Calculated properties

[rev-vdW-DF2] atomic O adsorbed on TiN(111), with a full layer of NH in the places of the next N, coverage 1.08 per nm² (remark: not checked against measurements; an idealized termination; a bond of the surface opens): adsorption energy E_ads (negative = exothermic) = -5.11 eV, adsorption energy per half O2 molecule consumed, free O2 as reference = -2.02 eV
[r2SCAN+rVV10] coherent epitaxial Rh film on Nb(100) (remark: this method missed its lab check on wetting): wetting energy per atom for monolayer 1 (relative to unstrained bulk metal, negative if wetting is favorable) = -1.25 eV, formation energy per atom of monolayer 2 relative to the unstrained bulk metal = 0.70 eV, formation energy per atom of monolayer 3 relative to the unstrained bulk metal = 0.22 eV, excess surface energy of the monolayer-covered substrate over the bare substrate, bulk-metal reference = -1.84 J m-2, average energy per atom to desorb the whole first monolayer as free atoms = 7.03 eV, first-monolayer subsurface energy relative to the surface overlayer, per atom (negative if burial is favoured) = 0.84 eV
[optB88-vdW//rev-vdW-DF2] SiCl2I2_ads → SiCl2I_ads + I_ads on silicon-terminated Mo3Si(110) (remark: not checked against measurements): reaction energy for separately adsorbed reactants and products = -0.42 eV
[DFT (r2SCAN)] low-density amorphous structure of InGaZnO4 at 5.53 grams per cubic centimetre, O atom (bonded to 1 In, 1 Ga and 1 Zn; 2.81 Å from the defect) at an O vacancy holding one H (charge +1; as H on metal; the missing O was bonded to 2 In and 1 Zn; nearest metals In at 2.1 Å, In at 2.1 Å, Zn at 2.7 Å, Zn at 3.6 Å and Zn at 3.6 Å) (remark: such values missed their lab check; a learned potential made the glass): C_Q (e²qQ/h) of ¹⁷O = 5.32 MHz, ηQ = 0.47